| Crystal | Symmetry | Case | Theory | Remark | Workfunction [eV] |
|---|---|---|---|---|---|
| Ag3SeF2 | No. 71 | (010) slab, film thickness 7.7 Å | HSE06 | doubtful | 5.35 |
| CaPtPdGa2 | No. 129 | (100) slab, film thickness 8.2 Å | r2SCAN | - | 3.76 |
| CrP2 | - | (100) film, about 7 Å thick, with Mo for the outermost Cr | PBEsol | - | 4.56 |
| Ti3Sn | No. 139 | (100) slab, film thickness 8.0 Å | PBEsol | - | 4.11 |
| Ba2Ga3Si | No. 187 | (11-20) slab, film thickness 4.3 Å | GAM | - | 2.87 |
| Rh5AgIn4 | No. 123 | (101) slab, film thickness 9.4 Å | HSE12s | - | 3.81 |
| CsReCl6 | R-3 | (11-20) surface, 9.3 Å film | PBEsol | - | 5.98 |
| La2Pd2Cu | No. 71 | (100) slab, film thickness 4.5 Å | PBEsol | - | 2.97 |
| VPt3Zn2 | No. 123 | (110) slab, film thickness 7.8 Å | r2SCAN | - | 4.84 |
| Fe5Co3Pd2 | P4/mmm | (110) surface, 7.7 Å film | r2SCAN | - | 4.65 |
| Y4Ga2O | No. 139 | (100) slab, film thickness 11.2 Å | PBEsol | - | 3.01 |
| TaCo2Ni | I-4m2 | (100) surface, 7.2 Å film | PBEsol | - | 4.55 |
| rock-salt GaTe | - | (110) slab, film thickness 4.1 Å | r2SCAN | - | 4.92 |
| Ni2AuZn | - | (100)-cut slab, with a thickness of about 8 Å, orientation given in the ordered crystal's own axes | HSE12s | doubtful: the cells may be in different spin or electronic states, so their differences needn't come from the stated change | 4.86 |
| Mg4IrPtAl2 | No. 187 | (11-20) slab, film thickness 10.8 Å | rev-vdW-DF2 | - | 4.34 |
| Mg3Ge2 | P43212 | (100) surface, 5.3 Å film | r2SCAN | - | 3.85 |